Calculated properties

Q: What does r2SCAN give for a (100)-oriented Sn₃Se₂Te surface in Immm (d_slab = 4.4 Å)?
A: The E_vac − E_CBM is 3.65 eV.

Task: estimate the PBE result for GST124 in R3̄m.
Answer: density of states within about 0.4 eV of the Fermi energy 0.476 states/eV per atom

Q: What does WC give for a (100)-oriented ordered Mg₀.₅Zn₀.₅ surface in Pmmn (d_slab = 9.3 Å) (remark: doubtful: it includes the strain energy of another functional's geometry)?
A: The surface formation energy is 0.71 J/m^2.

Q: What does rVV10 give for substitutional indium on the tungsten site (InW) (site 2 of 2) in WSiC₂ in P3m1 (x_In = 25%)?
A: The density of states within about 0.4 eV of the Fermi energy is 0.290 states/eV per atom.

Q: What does PBE give for a sheet of Bi2Te2Se?
A: The unit-cell edge length a is 4.334 angstrom, the mean nearest-neighbour distance is 3.076 angstrom, the thickness excluding van der Waals radii is 7.282 angstrom and the average bond length from Se to its 6 closest atoms is 3.126 angstrom.

Task: estimate the PBE result for substitutional palladium on the platinum site (PdPt) in CoPtAl₂ in P4/mmm (1 in every 8 substituted).
Answer: density of states within about 0.4 eV of the Fermi energy 0.383 states/eV per atom, spin polarisation in the vicinity of the Fermi level 7.98 %, total spin moment per cell 6.16 μB and highest spin magnetic moment among all atomic sites 0.813 μB

Q: What does PBE give for a (001)-oriented gallium dichloride surface in Pnna (d_slab = 9.5 Å)?
A: The calculated lowest direct band-gap energy E_dir is 3.819 eV.

Task: estimate the r2SCAN result for a (100)-oriented Fe₂CoNi surface in Imm2 (d_slab = 7.4 Å).
Answer: electron work function 4.17 eV

Q: What does revTPSS give for SrCuNiAs₂ in F222 (remark: doubtful: it includes the strain energy of another functional's geometry)?
A: The ΔE_mix vs. I4/mmm SrNi₂As₂ and I4/mmm SrCu₂As₂ is 8.912 meV atom⁻¹.

Task: estimate the MACE-MPA-0 (machine-learned potential) result for HfPtSi₂ in Pmc2₁ (remark: doubtful: it relaxed to a cell whose proportions differ from the given one's by over 8%).
Answer: average volume per atom 16.5 Å³ per atom

Task: estimate the PBEsol result for ordered Sn₀.₇₅Si₀.₂₅ in P4̄m2.
Answer: average volume per atom 30.9 Å³ per atom

Task: estimate the PBE result for ordered W₀.₅Mo₀.₅ in Imma.
Answer: unit-cell edge length a 3.169 angstrom, b-axis lattice constant 4.486 angstrom, c lattice constant 8.978 angstrom, ρ 14.56 g/cm^3, mean nearest-neighbour distance 2.746 angstrom and minimum atomic pair distance r_min 2.746 angstrom

Q: What does SCC-DFTB+LJ (tight binding) give for a neutral native carbon interstitial (Cᵢ) in carbon in R3̄m (36-atom supercell) (remark: doubtful: the moment doesn't fit the electron count, so bands are partly filled on this k-mesh)?
A: The total spin moment per cell is 1.308 μB and the highest spin magnetic moment among all atomic sites is 1.149 μB.

Q: What does PBEsol give for Cu₈O₂SeS in F4̄3m?
A: The ρ is 5.564 g/cm^3, the mean nearest-neighbour distance is 1.885 angstrom, the unit-cell edge length a is 9.196 angstrom, the average bond length from S to its 4 closest atoms is 2.124 angstrom and the average bond length from Se to its 4 closest atoms is 2.176 angstrom.

Q: What does PBE give for a neutral copper interstitial defect (Cuᵢ) in LaScTa₂O₈ in Cm (24-atom supercell) (remark: doubtful)?
A: The total spin moment per cell is 0.019 μB and the highest spin magnetic moment among all atomic sites is 0.004 μB.

Task: estimate the r2SCAN result for In2Ga2PSbAs2 in C2 (remark: doubtful: it includes the strain energy of another functional's geometry).
Answer: ΔE_mix vs. C2 In₂Ga₂PAs₃ and C2 In₂Ga₂PSb₃ 8.814 meV atom⁻¹